Crystal & Space group & System & Theory & Remark & Result \\
\hline
CHNH(ads) → HCN(ads) + H(ads) on the Mo(111) surface & - & - & harmonic transition-state theory on r2SCAN+rVV10//rev-vdW-DF2 & the same calculation in rev-vdW-DF2 missed its lab check on barriers & log10 of the forward rate constant in s⁻¹ (200 °C) 5.2; log10 of the forward rate constant in s⁻¹ (300 °C) 6.5; log10 of the forward rate constant in s⁻¹ (400 °C) 7.5; log10 of the backward rate constant in s⁻¹ (300 °C, per site at unit coverages) -1.6 \\
Pd$_2$Si & P-62m & O$_{\mathrm{i}}$ migration & DFT (r2SCAN) & not checked against measurements; reaching this path from the most stable site may cost more & migration barrier for diffusion in three dimensions (without zero-point energy) 1.72 eV; migration barrier for diffusion in three dimensions (with zero-point energy) 1.74 eV \\
amorphous SiO2 with 4.1 OH per nm² & - & reaction O-H* + MoO2Cl2 → O-MoO2Cl* + HCl at a full inhibitor layer of butyltrihydroxysilane (bound by Si(nBu)(OH)3 + H* → SiC4H11O2* + H2O; 2.8 per nm²), less one molecule per cell,, 1.45 nm² cell & optB88-vdW//r2SCAN+rVV10 & not checked against measurements; one patch of a glass that a learned potential made; the slab has a lower form & transition-state energy (relative to the separated reactants) -0.60 eV; activation barrier (from the adsorbed state) 0.44 eV; reaction energy (from the separated reactants to the adsorbed products) -1.07 eV; reaction energy (from the separated reactants to the separated products) -0.59 eV \\
CC(C)CHCHCC* dissociation into CCHCHC(C)C* and C* on Ru(10-15) & - & - & r2SCAN+rVV10//rev-vdW-DF2 & the same calculation in rev-vdW-DF2 missed its lab check & activation barrier from the adsorbed reactant 1.85 eV \\
amorphous In-Ga-Zn oxide (In:Ga:Zn = 5:1:6) & - & Zn atom (neighbours O at 1.87, 1.97 and 2.03 Å; H at 1.63 Å; nearest metal Zn at 2.60 Å; 1.63 Å from the defect) at an O vacancy holding one H (charge -1; as H on metal; the missing O was bonded to 2 In and 2 Zn; nearest metals Zn at 2.0 Å, Zn at 2.1 Å, In at 2.1 Å, In at 2.3 Å and In at 3.7 Å) & LAK on r2SCAN geometries & such values missed their lab check; a learned potential made the glass; metals trap two of the electrons, and in HSE06 such forms are almost never as stable as charge +1; includes a lasting rearrangement of the glass & quadrupole coupling C_Q of ⁶⁷Zn -19.6 MHz; field-gradient asymmetry η 0.67 \\
c-BN & - & sodium-on-boron substitution, charge -2, defect conc. 1E20 cm-3, w/o free-carrier scattering & PBEsol (partly with r2SCAN force constants) + T-matrix and Boltzmann transport & the same calculation in r2SCAN missed its lab check on dopants that give free carriers & lattice thermal conductivity at 300 K (with only the defect's mass change) 640 W/(m K) \\
Ag_3 adsorbed on NH-for-N substituted TiN(111) (the next N layer fully replaced by NH) & - & most stable structure located, not reacted with the substrate & RPBE & the same calculation in r2SCAN+rVV10 missed its lab check; an idealized termination & binding energy per atom against isolated adatoms (positive if bound) 0.62 eV; energy to detach one atom as an isolated adatom 0.84 eV; energy per atom relative to the bulk metal 1.07 eV; binding energy per atom against free atoms (positive if bound) 0.95 eV \\
CHC(O)CF(O)O(ads) → CHC(O)CFO(ads) + O(ads) on the Cu(111) surface & - & - & harmonic transition-state theory on rev-vdW-DF2 & this method missed its lab check on barriers & log10 of the forward rate constant in s⁻¹ (200 °C) 10.0; log10 of the forward rate constant in s⁻¹ (300 °C) 10.6; log10 of the forward rate constant in s⁻¹ (400 °C) 10.9; log10 of the backward rate constant in s⁻¹ (300 °C, per site at unit coverages) 5.2 \\
the gas-phase dissociation SeH(NMe2) → Se(NMe2) + H & - & - & r2SCAN-D4//ωB97X-D3(BJ) & not checked against measurements & bond dissociation energy at 0 K 2.61 eV \\
HfO$_2$ & P4$_2$/nmc & yttrium-on-hafnium substitution & DFT (r2SCAN) & this charge state isn't settled & distance from the Y atom to its nearest neighbour, O (charge +1) 2.18 Å; displacement of the Y atom from the lattice site (charge +1) 0.07 Å \\
non-crystalline In–Ga–Zn oxide with [In]:[Ga]:[Zn] = 1:2:1 & - & O atom (bonded to 2 Ga and 2 Zn; 2.49 Å from the defect) at an O vacancy holding one H (charge -1; as H on metal; the missing O was bonded to 1 In, 1 Ga and 1 Zn; nearest metals Ga at 1.7 Å, In at 2.1 Å, Zn at 2.5 Å, Ga at 2.9 Å and Ga at 3.1 Å) & LAK on r2SCAN geometries & such values missed their lab check; a learned potential made the glass; it may ionize in a larger cell; metals trap two of the electrons, and in HSE06 such forms are almost never as stable as charge +1 & quadrupole coupling C_Q of ¹⁷O -2.51 MHz \\
Si(100)-(2×1) slab with one NH$_2$ at the same end of every dimer in a row and one H at the opposite end & - & O atom (bonded to Mo; one of 2 alike) of intact adsorbed MoO2Cl2, areal coverage of 0.85 per square nanometer & PBEsol ΔSCF on r2SCAN+rVV10 geometries & not checked against measurements; at best metastable, as a reacted form is lower; less sure, as electrons probably drifted into a level that the hole pulls down & core-level O 1s binding-energy shift (relative to O bonded to Mo in gaseous MoO2Cl2) -3.64 eV \\